Formula; Symmetry; Case; Functional; Remark; Result
Ca2RhSnO6; No. 14; at 600 K; r2SCAN; -; "lattice thermal conductivity within one 100 nm grain (a) 3.0 W/(m K); lattice thermal conductivity within one 100 nm grain (b) 3.1 W/(m K); lattice thermal conductivity within one 100 nm grain (c) 2.9 W/(m K)"
NH4AgWS4; No. 82; -; r2SCAN+rVV10; "has imaginary modes; without LO-TO splitting"; highest zone-center phonon 3364 cm-1
La3NiAlS7; P63; -; r2SCAN; -; "rms displacement along one axis at 0 K (La) 0.038 Å; rms displacement along one axis at 0 K (Ni) 0.048 Å; rms displacement along one axis at 0 K (Al) 0.051 Å; rms displacement along one axis at 0 K (S) 0.053 Å"
Pr2Te4O11; No. 15; at 600 K; r2SCAN; -; "lattice thermal conductivity within one 100 nm grain (a) 1.4 W/(m K); lattice thermal conductivity within one 100 nm grain (b) 1.1 W/(m K); lattice thermal conductivity within one 100 nm grain (c) 1.1 W/(m K)"
Ca2VN3; No. 15; n-type conduction; r2SCAN + spin-orbit coupling; -; "Seebeck coefficient at 300 K (doping 1e+18 per cm³) -660 μV/K; Seebeck coefficient at 300 K (doping 1e+19 per cm³) -462 μV/K; Seebeck coefficient at 300 K (doping 1e+20 per cm³) -264 μV/K; Seebeck coefficient at 300 K (doping 1e+21 per cm³) -80 μV/K"
MnInGaF6; No. 149; -; r2SCAN+U; -; "rms displacement at 298 K (F, c) 0.193 Å; rms displacement at 298 K (F, perpendicular to c) 0.163 Å"
PbCdO3; No. 62; n-type conduction; r2SCAN + spin-orbit coupling; The undoped crystal's own electrons and holes change the coefficient by 10 μV/K or more up to 10¹⁸ per cm³ at 300 K, up to 10¹⁹ at 600 K and up to 10¹⁹ at 900 K, and the second set's often at heavier doping and lower temperature too. Those values hang on the gap, and on giving electrons and holes the same relaxation time. r2SCAN usually makes a gap too narrow. HSE06 gives these bands a gap of 0.80 eV; highest power factor over relaxation time (with a coefficient of at least 100 microvolt per K, 900 K) 6.0 ×10¹⁰ W/(m K² s)
K3Ni2F7; I4/mmm; -; r2SCAN+U; -; formation energy -2.73 eV/atom
Sn(NH2)2F2; No. 12; n-type conduction; r2SCAN + spin-orbit coupling; -; "Seebeck coefficient at 900 K (doping 1e+18 per cm³) -528 μV/K; Seebeck coefficient at 900 K (doping 1e+19 per cm³) -332 μV/K; Seebeck coefficient at 900 K (doping 1e+20 per cm³) -151 μV/K"
NaNiZr2F11; No. 12; -; r2SCAN+U; -; "nearest neighbours (Zr–F) 1.95 Å; nearest neighbours (Ni–F) 2.00 Å; nearest neighbours (Na–F) 2.19 Å"
SrCuSb; No. 194; -; HSE06 + spin-orbit coupling; -; "undoped conductivity over relaxation time (300 K) 0.036 ×10¹⁸ per Ω m s; undoped conductivity over relaxation time (600 K) 0.83 ×10¹⁸ per Ω m s; undoped conductivity over relaxation time (900 K) 2.8 ×10¹⁸ per Ω m s"
Ta3Sn; Pm-3n; -; r2SCAN; -; "plasma energy 3.9 eV; root mean square Fermi speed 0.26 ×10⁶ m/s; states of both spins at Fermi level 1.66 per eV per atom; electron phonon coupling lambda 2.05; transport electron phonon coupling 2.33; phonon energy below which half of the transport coupling lies 10 meV"
CuInTiS4; No. 74; mobile holes (h⁺); HSE06 + spin-orbit coupling; -; "Seebeck coefficient at 900 K (doping 1e+18 per cm³) 52 μV/K; Seebeck coefficient at 900 K (doping 1e+19 per cm³) 402 μV/K; Seebeck coefficient at 900 K (doping 1e+20 per cm³) 324 μV/K; Seebeck coefficient at 900 K (doping 1e+21 per cm³) 163 μV/K"
melilite-type Ba2ZnGe2O7; -; -; r2SCAN; -; "rms displacement at 298 K (O, c) 0.093 Å; rms displacement at 298 K (O, perpendicular to c) 0.108 Å"
Ca3AlN3; Cmce; at 300 K; r2SCAN; -; "cubic forces at classical thermal displacements percent of harmonic 15; four phonon percent of heat carrying phonons scattering 7; tunnelling percent of conductivity 16"
MgCuSn; No. 216; -; PBEsol + spin-orbit coupling; -; "superconducting temperature at other mu star (0.10) 0.00 K; superconducting temperature at other mu star (0.16) 0.00 K"